## α-cristobalite SiO$_2$(101) surface with 4.9 single silanol groups/nm², reaction O-H* + TiCp(NMe2)3 → O-Ti(C5H5)(NMe2)2* + HNMe2 (first ligand exchange), lateral cell size 1.63 nm²
HSE06-D3(BJ)//r2SCAN+rVV10 results
calculated gap of the thin slab with its surface states (before the step): 7.75 eV
highest occupied level of the slab (before the step, relative to vacuum): -9.20 eV
lowest unoccupied level of the slab (before the step, relative to vacuum): -1.44 eV
calculated gap of the thin slab with its surface states (after the step, with any gaseous product gone): 4.12 eV
highest occupied level of the slab (after the step, with any gaseous product gone, relative to vacuum): -5.70 eV
lowest unoccupied level of the slab (after the step, with any gaseous product gone, relative to vacuum): -1.57 eV

## Si(110):F (1 F per top Si), etch step (*Si)(*SiF)2SiF + H(g) → Si-H-Si, with the radical bridging the two atoms whose bond has parted (H• breaking the Si-Si chain bond), 1.25 nm² slab model
HSE06-D3(BJ)//r2SCAN+rVV10 results
remark: its electronic state is in doubt; its k-points omit Γ, so the gap may be too wide
calculated gap of the thin slab with its surface states (after the step, with any gaseous product gone): 0.41 eV
highest occupied level of the slab (after the step, with any gaseous product gone, relative to vacuum): -5.31 eV
lowest unoccupied level of the slab (after the step, with any gaseous product gone, relative to vacuum): -4.91 eV

## (0001) surface of β-Si$_3$N$_4$ covered with NH$_2$ (6.0 nm⁻²) and NH (6.0 nm⁻²), reaction N-H* + Ge(OMe)4 → N-Ge(OMe)3* + MeOH (first ligand exchange), lateral cell size 1.50 nm²
HSE06-D3(BJ)//r2SCAN+rVV10 results
calculated gap of the thin slab with its surface states (before the step): 4.14 eV
highest occupied level of the slab (before the step, relative to vacuum): -4.87 eV
lowest unoccupied level of the slab (before the step, relative to vacuum): -0.73 eV
calculated gap of the thin slab with its surface states (at the transition state): 4.28 eV
calculated gap of the thin slab with its surface states (after the step, with any gaseous product gone): 4.15 eV
highest occupied level of the slab (after the step, with any gaseous product gone, relative to vacuum): -4.87 eV

## clean Si$_{0.5}$Ge$_{0.5}$(100)-p(2×2) with buckled dimers, etch step (*Ge)2(*SiCl)GeCl → the surface without it + GeCl2(g) (GeCl2 leaving, with its neighbour's Cl; once the site has reacted with 1 Cl2), 1.22 nm² slab model
HSE06-D3(BJ)//r2SCAN+rVV10 results
remark: its k-points omit Γ, so the gap may be too wide; one random arrangement of the alloy
calculated gap of the thin slab with its surface states (before the step): 1.04 eV
highest occupied level of the slab (before the step, relative to vacuum): -5.86 eV
lowest unoccupied level of the slab (before the step, relative to vacuum): -4.82 eV